Computed values

Hf4N4AtBr3 in Fmm2 by r2SCAN+D3(BJ) => mh* (harmonic average over directions) 0.555 mₑ, ω_max(Γ) of the simulation cell 794.8 cm-1, energy relative to the composition-weighted average of HfNAt and HfNBr in their Pmmn forms -0.982 meV atom⁻¹